DFT (r2SCAN) predicts that the Fe-Rh-Zn-Pb compound FeRh4ZnPb2 [#123] has a lowest optical phonon at the zone centre (negative if imaginary) of 80.63 cm⁻¹.
PET-OMat-S+D3(BJ) (machine-learned potential) predicts that calcium lead bromide (Ca2PbBr6) [#162] has a lowest optical phonon at the zone centre (negative if imaginary) of 12.07 cm⁻¹.
SevenNet-l3i5 (machine-learned potential) gives Cr6InP [Pm-3] a lowest optical phonon at the zone centre (negative if imaginary) of 166.6 cm⁻¹.
PET-OMat-S (machine-learned potential) gives vanadium cobalt germanide (VCo4Ge6) [#121] a lowest optical phonon at the zone centre (negative if imaginary) of 80.36 cm⁻¹.
MACE-MPA-0 (machine-learned potential) predicts that the Ag-Co-Au compound Ag2CoAu9 [#12] has a lowest optical phonon at the zone centre (negative if imaginary) of 39.81 cm⁻¹.
hybrid DFT (HSE06) gives La2Ir3CuTl4 [P-4m2] a lowest optical phonon at the zone centre (negative if imaginary) of 14.09 cm⁻¹.
hybrid DFT (HSE06) gives copper indium selenide (CuInSe2) [#166] a lowest optical phonon at the zone centre (negative if imaginary) of -70.89 cm⁻¹.
BLYP predicts that barium cadmium oxide (Ba2CdO3) [#62] has a lowest optical phonon at the zone centre (negative if imaginary) of 42.72 cm⁻¹.
BLYP predicts that cesium lithium osmium oxide (CsLiOsO4) [#82] has a lowest optical phonon at the zone centre (negative if imaginary) of 62.31 cm⁻¹.
SevenNet-l3i5 (machine-learned potential) predicts that Rh21CoPt2 [Immm] has a lowest optical phonon at the zone centre (negative if imaginary) of 72.59 cm⁻¹.
SevenNet-0 (machine-learned potential) predicts that the Fe-Co-Zn compound FeCo2Zn [#225] has a lowest optical phonon at the zone centre (negative if imaginary) of 162.7 cm⁻¹.
EAM (force field) gives the Ni-Ag-Cu compound NiAgCu5 [#160] a lowest optical phonon at the zone centre (negative if imaginary) of 35.64 cm⁻¹.